Computed values

Within DFT-r2SCAN, SrNi2Rh (R3m) is found to have a permittivity at 633 nm (ε1) of -4.6 and a permittivity at 633 nm (ε2) of 14.

Within DFT-r2SCAN, TaNbRu (P3m1) is found to have a permittivity at 633 nm (ε1) of 2.1 and a permittivity at 633 nm (ε2) of 47.

the Mn-Co compound MnCo (Pm-3m) was studied in DFT-r2SCAN, where its permittivity at 633 nm (ε1) equals 9.1 and its permittivity at 633 nm (ε2) equals 14.

SrCu6Ge2 (strontium copper germanide) (P4/mmm) was studied in DFT-r2SCAN, where its permittivity at 633 nm (ε1) equals -9.0 and its permittivity at 633 nm (ε2) equals 17.

La2IrPdC (P4/mmm) was studied in DFT-r2SCAN, where its permittivity at 633 nm (ε1) equals -1.6 and its permittivity at 633 nm (ε2) equals 18.

Within DFT-r2SCAN, Hf2Rh5As (hafnium rhodium arsenide) (Pbam) is found to have a permittivity at 633 nm (ε1) of 12 and a permittivity at 633 nm (ε2) of 26.

Sc6AsP2S3 (C2/m) was studied in DFT-r2SCAN, where its permittivity at 633 nm (ε1) equals 4.9 and its permittivity at 633 nm (ε2) equals 4.2.

the Ca-Zn compound Ca2Zn17 (R-3m) was studied in DFT-r2SCAN, where its permittivity at 633 nm (ε1) equals -8.2 and its permittivity at 633 nm (ε2) equals 30.

the Ca-Ag-Al compound CaAg7Al5 (Imm2) was studied in DFT-r2SCAN, where its permittivity at 633 nm (ε1) equals -12 and its permittivity at 633 nm (ε2) equals 23.

the Sr-Ca-La-Co compound SrCa2LaCo (P4/mmm) was studied in DFT-r2SCAN, where its permittivity at 633 nm (ε1) equals -4.0 and its permittivity at 633 nm (ε2) equals 14.

the Sc-Pt-Sn compound Sc5Pt4Sn (P4/mmm) was studied in DFT-r2SCAN, where its permittivity at 633 nm (ε1) equals -6.6 and its permittivity at 633 nm (ε2) equals 11.

Within DFT-r2SCAN, the Mn-Ru compound Mn2Ru (Fd-3m) is found to have a permittivity at 633 nm (ε1) of 4.8 and a permittivity at 633 nm (ε2) of 35.

the Sc-Co-Cu compound Sc2CoCu (P4/mmm) was studied in DFT-r2SCAN, where its permittivity at 633 nm (ε1) equals -0.03 and its permittivity at 633 nm (ε2) equals 13.

Within DFT-r2SCAN, TiNbP2 (titanium niobium phosphide) (P-3m1) is found to have a permittivity at 633 nm (ε1) of 1.1 and a permittivity at 633 nm (ε2) of 20.

Within DFT-r2SCAN, Rb2K6Au2O (rubidium potassium gold oxide) (P-31m) is found to have a permittivity at 633 nm (ε1) of -0.97 and a permittivity at 633 nm (ε2) of 1.0.

Sc4GaTe2Se (P2/m) was studied in DFT-r2SCAN, where its permittivity at 633 nm (ε1) equals 2.5 and its permittivity at 633 nm (ε2) equals 9.9.

Ba3Ge2Te6 (I4/mmm) was studied in r2SCAN+rVV10, where its permittivity at 633 nm (ε1) equals 4.0 and its permittivity at 633 nm (ε2) equals 2.9.

Within DFT-r2SCAN, Cu3Si (P63/mmc) is found to have a permittivity at 633 nm (ε1) of 1.8 and a permittivity at 633 nm (ε2) of 11.

TbTe3 (terbium telluride) (Cmcm) was studied in r2SCAN+rVV10, where its permittivity at 633 nm (ε1) equals -3.1 and its permittivity at 633 nm (ε2) equals 2.7.

Lu3CdN (lutetium cadmium nitride) (Pm-3m) was studied in DFT-r2SCAN, where its permittivity at 633 nm (ε1) equals 12 and its permittivity at 633 nm (ε2) equals 13.

the Pd-Pt-Cu compound Pd3Pt2Cu3 (Immm) was studied in DFT-r2SCAN, where its permittivity at 633 nm (ε1) equals -16 and its permittivity at 633 nm (ε2) equals 20.

Within DFT-r2SCAN, the La-Ir-Cu compound La2Ir2Cu (Immm) is found to have a permittivity at 633 nm (ε1) of 5.2 and a permittivity at 633 nm (ε2) of 20.

Within DFT-r2SCAN, Ca2Rh4PtSb3 (P-4m2) is found to have a permittivity at 633 nm (ε1) of -5.3 and a permittivity at 633 nm (ε2) of 15.

Within DFT-r2SCAN, the La-Cu-Ga-Al compound LaCu2GaAl (P4/nmm) is found to have a permittivity at 633 nm (ε1) of -5.2 and a permittivity at 633 nm (ε2) of 13.

Sr2PdH6 (strontium palladium hydride) (I4/mmm) was studied in DFT-r2SCAN, where its permittivity at 633 nm (ε1) equals -1.0 and its permittivity at 633 nm (ε2) equals 0.68.

Ba3CaAg4 (P4/mmm) was studied in DFT-r2SCAN, where its permittivity at 633 nm (ε1) equals 2.4 and its permittivity at 633 nm (ε2) equals 8.1.

Within DFT-r2SCAN, Mg2Rh3Al5 (C2/c) is found to have a permittivity at 633 nm (ε1) of -2.1 and a permittivity at 633 nm (ε2) of 18.

Within DFT-r2SCAN, the Rh-Ga compound RhGa3 (Cmcm) is found to have a permittivity at 633 nm (ε1) of 6.6 and a permittivity at 633 nm (ε2) of 21.

KGaGeTe3 (Cmcm) was studied in r2SCAN+rVV10, where its permittivity at 633 nm (ε1) equals 14 and its permittivity at 633 nm (ε2) equals 6.0.

Within DFT-r2SCAN, the Pd-Pt-Sn compound Pd2PtSn4 (R-3m) is found to have a permittivity at 633 nm (ε1) of -2.8 and a permittivity at 633 nm (ε2) of 20.

Within DFT-r2SCAN, ScIrPdGa (F-43m) is found to have a permittivity at 633 nm (ε1) of -0.07 and a permittivity at 633 nm (ε2) of 10.

the Sr-In-Al compound Sr2In2Al (C2/m) was studied in DFT-r2SCAN, where its permittivity at 633 nm (ε1) equals 1.8 and its permittivity at 633 nm (ε2) equals 21.